Calculations on substitutional zinc in diamond cubic Si (in the q = -2 charge state) with r2SCAN yield a shortest Zn–Si distance around Zn (×4) of 2.34 Å and a force constant k of the Zn–Si stretch (4 nearest Si atoms) of 6.2 eV/Å². With PBEsol, we obtain for zinc at an interstitial site in zinc-blende GeSi (ordered model, charge q = 0) (remark: from a small supercell, whose images affect the defect strongly) a shortest Zn–Si distance around Zn (×4) of 2.48 Å, a force constant k of the Zn–Si stretch (4 nearest Si atoms) of 3.6 eV/Å², a shortest Zn–Ge distance around Zn (×6) of 2.83 Å and a force constant k of the Zn–Ge stretch (6 nearest Ge atoms) of 1.5 eV/Å². With r2SCAN, we obtain for zinc replacing carbon in 3C-SiC (F-43m, #216) (q = +1, 3 unpaired spins) a shortest Zn–Si distance around Zn (×4) of 2.20 Å and a force constant k of the Zn–Si stretch (4 nearest Si atoms) of 11.0 eV/Å².